First-principles data

Crystal  Space group  System  Method  Remark  Result
monazite-type SrSeO4  -  Na_Sr defect  HSE06 hybrid DFT  -  transition level above valence band (+1/-1) 1.06 eV; transition level below conduction band (+1/-1) 4.91 eV
Zr0.75Y0.25IrSi  Pnma  statistically disordered mixed crystal  r2SCAN meta-GGA  -  energy of formation -1.17 eV per atom
TiCuGe  Pnma  isolated Nb solute atom  r2SCAN meta-GGA  it replaces Ti  heat of solution at saturation 0.11 eV; change of volume 0.9 Å³ per solute atom
zinc-blende SiGe  -  nearest-neighbor O_i–V_Si pair, ordered mixed crystal  HSE06 hybrid DFT  v_Si–O_i(0) can rearrange into a lower defect; v_Si–O_i(-1) can rearrange into a lower defect  transition level above valence band (0/-1) 0.51 eV; transition level below conduction band (0/-1) 0.59 eV